Crystal & Case & Functional & Remark & Total-energy change on adsorption per H$_{2}$O added to the pristine slab (negative if stabilizing) [eV] \\
\hline
t-Hf$_{0.5}$Zr$_{0.5}$O$_{2}$ (100) slab in vacuum (P42/nmc, 8 cation layers) & indexed using lattice parameters 3.6, 3.6 and 5.2 Å, alternating planes of hafnium and zirconium, uptake of 2 H$_{2}$O per 37 Å² cell on each face & one-shot HSE06 on r2SCAN+rVV10 orbitals and geometries & the same calculation in r2SCAN+rVV10 missed its lab check; the bare film is only metastable & -1.636 \\